First-principles data

Crystal	System	Method	Remark	Energy with respect to bulk rutile (P42/mnm) and gas-phase H$_{2}$O at 0 K [meV per cation]	Energy of the parent bulk crystal relative to bulk rutile (P42/mnm) [meV per cation]
free-standing α-PbO$_{2}$-type (Pbcn) TiO$_{2}$(110) slab with 4 cation layers	indexed on a 4.5 × 5.5 × 4.9 Å cell, with 2 H2O taken up on each face per 35 Å² cell	LDA on r2SCAN+rVV10 geometries	not checked against measurements; these methods wrongly put other TiO2 phases below rutile	-138.3	-28.2